At the LDA on r2SCAN+rVV10 geometries level, a free-standing ZrO2 slab (parent phase: polar orthorhombic Pca21, orientation: (111), cation layers: 5) (polarization along c, H2O adsorbed on both sides, 6 per side per 46 Å² surface cell) (remark: not checked against measurements; includes the effect of the field from its faces' net charge) shows a surface excess energy per unit area relative to the parent crystal and gaseous H2O at 0 K, averaged over both sides of -1.273 J/m² and a formation energy relative to monoclinic P21/c bulk and gas-phase H2O at 0 K of -323.5 meV per cation.